Simulation summary

We ran r²SCAN and r²SCAN+rVV10 on C8H4O4Sn (space group C2) and found that its highest polar LO phonon frequency is 3208 cm-1.
When Ag2SbBS4 (space group Pmn2_1) is calculated with r2SCAN, the highest polar LO phonon frequency is 660 cm-1.
We ran r²SCAN+U and HSE06 on ZnMnSn2O6 (space group R3) and found that its highest polar LO phonon frequency is 654 cm-1.
When CsLaZnTe3 (space group Cmcm) is calculated with r²SCAN and r²SCAN+rVV10, the highest polar LO phonon frequency is 194 cm-1.
We ran r2SCAN on Mg6HfS8 (space group Fm-3m) and found that its highest polar LO phonon frequency is 384 cm-1.
We ran r²SCAN and r²SCAN+rVV10 on Ba2MgSb2 (space group Ibam) and found that its highest polar LO phonon frequency is 257 cm-1.
We ran r²SCAN and HSE06 on ZnIrF6 (space group R-3) and found that its highest polar LO phonon frequency is 651 cm-1.
When MgZr(BO3)2 (space group R-3) is calculated with r2SCAN, the highest polar LO phonon frequency is 1396 cm-1.
When Y4MgV3O12 (space group P-1) is calculated with r²SCAN+U and HSE06, the highest polar LO phonon frequency is 736 cm-1.
We ran r²SCAN+U and HSE06 on CaTiF5 (space group C2/c) and found that its highest polar LO phonon frequency is 709 cm-1.
When LuOBr (space group P4/nmm) is calculated with r²SCAN and r²SCAN+rVV10, the highest polar LO phonon frequency is 599 cm-1.
When BaCaPdO3 (space group C2/m) is calculated with r2SCAN, the highest polar LO phonon frequency is 710 cm-1.
We ran r²SCAN+U and HSE06 on Ni3(BO3)2 (space group Pnnm) and found that its highest polar LO phonon frequency is 1405 cm-1.
We ran r²SCAN and r²SCAN+rVV10 on Sr3Ga2As4 (space group C2/c) and found that its highest polar LO phonon frequency is 256 cm-1.
When Ba3AgUS6 (space group R-3c) is calculated with r²SCAN+rVV10 and PBEsol+U, the highest polar LO phonon frequency is 332 cm-1.
We ran r²SCAN and r²SCAN+rVV10 on wurtz-kesterite Ag2CdSnS4 and found that its highest polar LO phonon frequency is 365 cm-1.
We ran r²SCAN+U and HSE06 on Ni2Pt3O8 (space group C2/m) and found that its highest polar LO phonon frequency is 698 cm-1.
When weberite-type Ho3TaO7 is calculated with r2SCAN, the highest polar LO phonon frequency is 899 cm-1.
When Rb3OI (space group P6_3/mmc) is calculated with r²SCAN and r²SCAN+rVV10, the highest polar LO phonon frequency is 305 cm-1.
When NaAsS2 (space group P21/c) is calculated with r2SCAN, the highest polar LO phonon frequency is 430 cm-1.
When CdP2 (space group I4_122) is calculated with r2SCAN, the highest polar LO phonon frequency is 433 cm-1.
We ran r2SCAN on Y3Si5ON9 (space group Pbcm) and found that its highest polar LO phonon frequency is 1198 cm-1.
We ran PBEsol+U on CsAgF3 (space group I4/mcm) and found that its highest polar LO phonon frequency is 459 cm-1.
We ran r²SCAN+U and HSE06 on CuCr4TiSe8 (space group F-43m) and found that its highest polar LO phonon frequency is 306 cm-1.